- AlN(10-10) fully covered with Al–NH2 and N–H groups (one adsorbate per top-layer Al or N), band of the scissor of NH2 bonded to Al (6 modes per cell) at the reacting site before the step N-H* + HfCl4 → N-HfCl3* + HCl, 0.9 nm² per periodic cell: rev-vdW-DF2 intensity-weighted mean harmonic frequency 1518 cm⁻¹
- monoclinic HfO2 (space group P21/c), C on O's site next to Sr on Hf's site, charge +4, at a 3-fold site of O, C1 symmetry, local vibrational mode: the 2nd highest of 4: HSE06 at r2SCAN's lattice (remark: its lab check passed, but had no case like this) harmonic wavenumber 1476 cm⁻¹
- monoclinic indium gallium zinc oxide (space group P2/m, no. 10), gallium–oxygen defect pair (Ga(Zn)–O(i)), Ga and Zn ordered in rows, charge -1, C1 symmetry, local vibrational mode: the only one found about its light atoms: RPBE at r2SCAN's lattice (remark: its lab check passed, but had no case like this; further local modes may be missing) harmonic wavenumber 894 cm⁻¹
- alpha-gallium(III) nitride, iron–sulfur defect pair (Fe(Ga)–S(N)), charge +1, C3v symmetry, local vibrational mode: the highest of 2, mainly a stretch of Fe-S, in a phonon gap: RPBE at r2SCAN's lattice (remark: its lab check passed, but had no case like this) harmonic wavenumber 392 cm⁻¹
- diamond cubic Si (space group Fd-3m), N on Si's site next to interstitial O, charge +1, Cs symmetry, local vibrational mode: the highest of 3, an asymmetric Si-O-Si stretch: RPBE at r2SCAN's lattice vibrational wavenumber in the harmonic approximation using a cell with 64 sites and a single k point 1058 cm⁻¹
- gaseous MnCl2, name: manganese dichloride: ωB97X-D3(BJ) ω_1 (harmonic, 4 modes in ascending order) 79 cm⁻¹, ω_2 (harmonic, 4 modes in ascending order) 80 cm⁻¹, ω_3 (harmonic, 4 modes in ascending order) 339 cm⁻¹, ω_4 (harmonic, 4 modes in ascending order) 490 cm⁻¹
- 4H-carborundum (space group P6_3mc, no. 186), phosphorus–carbon defect pair (P(Si)–C(i)), 4H polytype, charge -1, C1 but nearly Cs symmetry, local vibrational mode: the 2nd highest of 3, shared by the defect's C and P: PBEsol at r2SCAN's lattice harmonic wavenumber 1024 cm⁻¹
- α-quartz SiO2 (space group P3221), C on Si's site next to interstitial Cu, charge +1, C2 symmetry, local vibrational mode: the 2nd highest of 4, in a phonon gap: PBEsol at r2SCAN's lattice (remark: its lab check passed, but had no case like this; the structure may be metastable in r2SCAN) harmonic wavenumber 963 cm⁻¹
- zinc blende SiGe (space group F-43m, no. 216), carbon interstitial defect, an ordered alloy, charge 0, C2v symmetry, local vibrational mode: the highest of 3: HSE06 at r2SCAN's lattice vibrational wavenumber in the harmonic approximation using a cell with 64 sites and a single k point 1005 cm⁻¹
- beta-Ga2O3 (space group C2/m), P on Ga's site, charge +2, at a 4-fold site of Ga, Cs symmetry, local vibrational mode: the 2nd highest of 4: PBEsol at r2SCAN's lattice (remark: its lab check passed, but had no case like this) harmonic wavenumber 944 cm⁻¹
- Ge(100)-(2×1), with one H on each dimer atom, band of the rock of CH3 bonded to N (the 2nd highest in wavenumber of 3 such; 3 modes per cell) at the reacting site after the step Ge-H* + Hf(NMe2)4 → Ge-Hf(NMe2)3* + HNMe2, 1.3 nm² cell: r2SCAN+rVV10 (remark: the product may have lower forms) intensity-weighted mean harmonic frequency 1148 cm⁻¹, ω_harm (D in place of H) 923 cm⁻¹
- β-Si3N4(0001) with 6.0 NH2 and 6.0 NH per nm², loss peak (mostly the scissor of NH2 bonded to Si) in the infrared difference spectrum (after less before, reacting groups only, field normal to the surface, 20 cm-1 line width) of the step N-H* + Si(nPr)Cl3 → N-Si(nPr)Cl2* + HCl, 1.5 nm² cell: r2SCAN+rVV10 (remark: such values missed their lab check in r2SCAN+rVV10; the product may have lower forms) harmonic wavenumber 1531 cm⁻¹
- surface-hydroxylated α-Al2O3(0001) with bridge-bonded OH at an areal density of 15.3 nm⁻², band of the O-H stretch of OH bonded to two Al (the higher in wavenumber of 2 such; 2 modes per cell) at the reacting site before the step O-H* + HfCl4 → O-HfCl3* + HCl, 1.4 nm² per periodic cell: r2SCAN+rVV10 (remark: such values missed their lab check in r2SCAN+rVV10) intensity-weighted mean harmonic frequency 3865 cm⁻¹, Morse-estimated fundamental ν01 3678 cm⁻¹, ω_harm (D in place of H) 2813 cm⁻¹
- zinc blende gallium(III) arsenide, silicon–silicon defect pair (Si(As)–Si(Ga)), charge 0, C3v symmetry, local vibrational mode: the 4th highest of 4: r2SCAN (remark: may lie within the host's longitudinal optical band) harmonic wavenumber 296 cm⁻¹, mode wavenumber in the harmonic approximation when both Si atoms in the defect are ³⁰Si rather than ²⁸Si 293 cm⁻¹
- gaseous InHI2⁺, doublet, cation of: hydridodiiodoindium: ωB97X-D3(BJ) ω_1 (harmonic, 6 modes in ascending order) 103 cm⁻¹, ω_2 (harmonic, 6 modes in ascending order) 153 cm⁻¹, ω_3 (harmonic, 6 modes in ascending order) 236 cm⁻¹, ω_4 (harmonic, 6 modes in ascending order) 389 cm⁻¹, ω_5 (harmonic, 6 modes in ascending order) 393 cm⁻¹, ω_6 (harmonic, 6 modes in ascending order) 2029 cm⁻¹
- gaseous Ru(O)H2, name: dihydridooxoruthenium: ωB97X-D3(BJ) ω_1 (harmonic, 6 modes in ascending order) 592 cm⁻¹, ω_2 (harmonic, 6 modes in ascending order) 618 cm⁻¹, ω_3 (harmonic, 6 modes in ascending order) 712 cm⁻¹, ω_4 (harmonic, 6 modes in ascending order) 1029 cm⁻¹, ω_5 (harmonic, 6 modes in ascending order) 2152 cm⁻¹, ω_6 (harmonic, 6 modes in ascending order) 2204 cm⁻¹